1. Mn-for-Cu substitution at the coincidence-site-lattice interface of θ-CuAl2(001) (Al-terminated) and TaN(0001) (WC-type, Ta-terminated), substitutional solute on the Cu sublattice at 3.1 Å from the interfacial plane, 1.08 nm² per solute, 3:15 supercell matching, rotation 15°, in-plane strain in TaN of 0.1% and -3.7%: r²SCAN (remark: not checked against measurements; an idealized interface, with no sites tried inside the TaN) segregation energy relative to a substitutional site in bulk CuAl2 (negative = favorable segregation) -0.43 eV
2. Ge substituting for Al at the (101)[010] symmetric tilt grain boundary in θ-CuAl2, one solute atom per 0.92 nm²: r²SCAN (remark: not checked against measurements; a lower structure of the clean boundary exists) E_seg at the most stable segregation site, relative to a substitutional site in bulk CuAl2 (negative if bound) -0.05 eV
3. Si substituting for Al at the coincidence interface of Al-terminated θ-CuAl2(001) with Ti(0001), one solute atom per 1.08 nm², matched at 3:15 surface cells, rotated by 15°, Ti strained by 0.1% and -3.6%: r²SCAN (remark: not checked against measurements; an idealized interface, with no sites tried inside the Ti; the partner has distorted; may depend strongly on the coverage; the host has moments that may be an artifact; the interface was relaxed in a higher electronic state; the solute relaxes over 1 Å off that site) E_seg at the most stable segregation site, relative to a substitutional site in bulk CuAl2 (negative if bound) -0.79 eV